DFT results

| crystal | system | method | remark | result |
|---|---|---|---|---|
| Ru (0001), bare | reaction [C5H6O2]H* + Hf(OtBu)4 → [C5H6O2]Hf(OtBu)3* + tBuOH (Hf(OtBu)4 = tetrakis(tert-butoxo)hafnium) at a full inhibitor layer of acetylacetone (enol) (bound by Hacac → C5H7O2* + ½ H2; 2.5 per nm²), less one molecule per cell,, in-plane cell area 1.57 nm², pressure of the gas 10 Pa | transition-state theory on optB88-vdW//r2SCAN+rVV10 | not checked against measurements; an unconfirmed saddle; the separated products may be too high; with estimated vibrations | log10 of the net rate per site in s⁻¹, ignoring competing reactions (150 °C) 3.6; log10 of the net rate per site in s⁻¹, ignoring competing reactions (250 °C) 2.3; log10 of the net rate per site in s⁻¹, ignoring competing reactions (350 °C) 1.1 |
| bare Cu(111) | reaction [C2H5S]* + Ru(EtCp)2 → EtCp* + [C2H5S]Ru(EtCp) (Ru(EtCp)2 = bis(ethylcyclopentadienyl)ruthenium) at a full inhibitor layer of ethanethiol (bound by EtSH → C2H5S* + ½ H2; 6.1 per nm²), 1.48 nm² cell, gas at 10 Pa | transition-state theory on optB88-vdW//r2SCAN+rVV10 | not checked against measurements; a higher saddle may lie on the way; a surface atom is drawn up, over an unknown barrier; an inhibitor lifts off the surface, over an unknown barrier; from a constrained structure, not a true saddle; with estimated vibrations | log10 of the net rate per site in s⁻¹, ignoring competing reactions (150 °C) -40.4; log10 of the net rate per site in s⁻¹, ignoring competing reactions (250 °C) -32.0; log10 of the net rate per site in s⁻¹, ignoring competing reactions (350 °C) -26.3 |
| W (110), bare | reaction C6H6N* + H2O → aniline + OH* at a full inhibitor layer of aniline (bound by aniline → C6H6N* + ½ H2; 2.0 per nm²), in-plane cell area 1.48 nm², pressure of the gas 10 Pa | transition-state theory on r2SCAN+rVV10 | this method missed its lab check on layers' densities and losses; a higher saddle may lie on the way; includes a rearrangement of the surface; the saddle covers only part of the step; the top comes before the co-reactant splits | log10 of the net rate per site in s⁻¹, ignoring competing reactions (150 °C) -14.5; log10 of the net rate per site in s⁻¹, ignoring competing reactions (250 °C) -10.0; log10 of the net rate per site in s⁻¹, ignoring competing reactions (350 °C) -7.2; log10 of the net rate per site in s⁻¹, ignoring competing reactions (450 °C) -5.2 |
| amorphous SiO2 with 4.1 OH per nm² | reaction O-H* + Ru(EtCp)(dmpd) → O-Ru(EtCp)* + Hdmpd (Ru(EtCp)(dmpd) = (2,4-dimethylpentadienyl)(ethylcyclopentadienyl)ruthenium) at a full inhibitor layer of trimethoxy(propyl)silane (bound by Si(nPr)(OMe)3 + H* → SiC5H13O2* + CH4O; 2.8 per nm²), 1.45 nm² cell, gas at 10 Pa | transition-state theory on optB88-vdW//r2SCAN+rVV10 | not checked against measurements; from a constrained structure, not a true saddle; one patch of a glass that a learned potential made; the final products' energy is unknown; the slab has a lower form; with estimated vibrations | log10 of the net rate per site in s⁻¹, ignoring competing reactions (150 °C) -39.1; log10 of the net rate per site in s⁻¹, ignoring competing reactions (250 °C) -31.9; log10 of the net rate per site in s⁻¹, ignoring competing reactions (350 °C) -27.1 |
| amorphous Al2O3 with 7.2 OH per nm² | reaction [C4H10N]* + MoO2Cl2 → Cl* + [C4H10N]MoO2Cl at a full inhibitor layer of butylamine (bound by BuNH2 + OH* → C4H10N* + H2O; 3.6 per nm²), 1.11 nm² cell, gas at 10 Pa | transition-state theory on optB88-vdW//r2SCAN+rVV10 | not checked against measurements; from a constrained structure, not a true saddle; one patch of a glass that a learned potential made; the separated products may be too high; the slab has a lower form; with estimated vibrations | log10 of the net rate per site in s⁻¹, ignoring competing reactions (250 °C) -6.2; log10 of the net rate per site in s⁻¹, ignoring competing reactions (400 °C) -5.0; log10 of the net rate per site in s⁻¹, ignoring competing reactions (550 °C) -4.2 |
| a-Si<sub>3</sub>N<sub>4</sub> (F: 4.3 nm⁻², NH: 4.3 nm⁻²) | reaction F* + BuSH → SBu* + HF (BuSH = butanethiol), in-plane cell area 1.16 nm², pressure of the gas 10 Pa | transition-state theory on rev-vdW-DF2//r2SCAN+rVV10 | this method missed its lab check on sticking probabilities; its edge-sharing tetrahedra may be unusually reactive; one patch of a glass that a learned potential made; the slab has a lower form | log10 of the net rate per site in s⁻¹, ignoring competing reactions (150 °C) -14.6; log10 of the net rate per site in s⁻¹, ignoring competing reactions (250 °C) -12.1; log10 of the net rate per site in s⁻¹, ignoring competing reactions (350 °C) -10.3; log10 of the net rate per site in s⁻¹, ignoring competing reactions (450 °C) -9.1 |
| bare TiN(100) | reaction MoCl5 → MoCl4* + Cl* at a full inhibitor layer of 1,2,4-triazole (bound by triazole → C2H2N3* + ½ H2; 5.6 per nm²), 1.78 nm² cell, gas at 10 Pa | transition-state theory on rev-vdW-DF2//r2SCAN+rVV10 | not checked against measurements; its electronic state is in doubt; the product can fall back, so it assumes a further step that takes 1 s; with estimated vibrations | log10 of the net rate per site in s⁻¹, ignoring competing reactions (250 °C) -9.7; log10 of the net rate per site in s⁻¹, ignoring competing reactions (400 °C) -9.0; log10 of the net rate per site in s⁻¹, ignoring competing reactions (550 °C) -10.0 |
| a-HfO<sub>2</sub> slab with 6.7 surface OH per nm² | reaction O-H* + MoCl5 → O-MoCl4* + HCl at a full inhibitor layer of (dimethylamino)trimethylsilane (bound by SiMe3(NMe2) + H* → SiC3H9* + C2H7N; 2.5 per nm²), less one molecule per cell,, in-plane cell area 1.19 nm², pressure of the gas 10 Pa | transition-state theory on optB88-vdW//r2SCAN+rVV10 | not checked against measurements; from a constrained structure, not a true saddle; one patch of a glass that a learned potential made; the true top may be higher; with estimated vibrations | log10 of the net rate per site in s⁻¹, ignoring competing reactions (250 °C) -4.6; log10 of the net rate per site in s⁻¹, ignoring competing reactions (400 °C) -0.8; log10 of the net rate per site in s⁻¹, ignoring competing reactions (550 °C) -0.7 |